Simulation summary

Cs2PaI4Cl2 [#12] | r2SCAN+rVV10 | nearest neighbours (Pa–Cl): 2.60 Å | nearest neighbours (Pa–I): 3.05 Å | nearest neighbours (Cs–Cl): 3.54 Å
CsIn(HPO4)2 [#2] | r2SCAN shifted to the HSE06 gap | onset of direct absorption at 1 per μm: 6.85 eV | theoretical onset above band gap: 0.76 eV | onset of direct absorption at 10 per μm: 7.64 eV | direct absorption at 589 nm: 0.00 per μm | efficiency of an ideal solar cell 0.5 μm thick by direct absorption: 0.0 %